a 5-atom Ru nucleus on low-cristobalite SiO2(101) covered with 4.9 NH2 per nm² (lowest form found, unreacted with the surface) was studied in rev-vdW-DF2 (remark: the same calculation in r2SCAN+rVV10 missed its lab check; may include a change of the surface itself; the surface is metastable, as it has a lower form), where its energy per atom relative to the bulk metal equals 3.08 eV and its binding energy per atom against free atoms (positive if bound) equals 4.08 eV.
Within r²SCAN+rVV10, the Cu_6 cluster on OH/H-terminated Si(100)-(2×1) (one OH and one H per dimer, all OH on the same side of the dimer row) (lowest form found, unreacted with the surface) (remark: this method missed its lab check; an atom lies within the surface; rests on an intact structure that is metastable against reacting with the surface) is found to have an energy per atom relative to the bulk metal of 1.20 eV, a binding energy per atom against free atoms (positive if bound) of 2.94 eV, an energy to split into adsorbed clusters of 4 and 2 atoms of 1.09 eV and an energy to split into adsorbed clusters of 3 and 3 atoms of 1.45 eV.
Within rev-vdW-DF2, W3 cluster on freestanding monolayer MoS2 with one in 16 top S atoms missing (lowest form found, unreacted with the surface) (remark: the same calculation in r2SCAN+rVV10 missed its lab check; rests on an intact structure that is metastable against reacting with the surface; the flat form isn't level) is found to have an energy per atom relative to the bulk metal of 3.08 eV and a binding energy per atom against free atoms (positive if bound) of 5.65 eV.
Within r²SCAN+rVV10, Ir4 cluster adsorbed on the bare TiN(111) surface with Ti termination (lowest form found, unreacted with the surface) (remark: this method missed its lab check; a larger cell may hold a lower, longer shape; the slab's magnetism may be an artefact) is found to have an energy per atom relative to the bulk metal of -0.43 eV, a binding energy per atom against free atoms (positive if bound) of 8.01 eV and an energy to split into adsorbed clusters of 2 and 2 atoms of 0.47 eV.